DFT results

- interstitial Ni in amorphous Zr2Al2O7, charge +3, mean over cells' lowest sites: DFT (r2SCAN) (remark: this method missed its lab check; a learned potential made the glass) nearest-neighbor distance of Ni 1.83 Å
- hexagonal La2O3 (#164), Si_La, charge -1, Cs symmetry, atom: the defect's Si, with 3 O as neighbours: DFT (r2SCAN) (remark: the structure may be metastable in r2SCAN) largest wavenumber from the one-atom partial Hessian (rest of the lattice frozen) 478 cm^-1, middle principal Einstein frequency of the atom with the rest of the lattice held fixed 461 cm^-1, lowest vibrational wavenumber from the single-atom partial Hessian (all other atoms frozen) 359 cm^-1